DFT results

## MnFeSn in P63/mmc, No. 194
DFT-PBEsol results
average volume per atom: 14.2 Å³/atom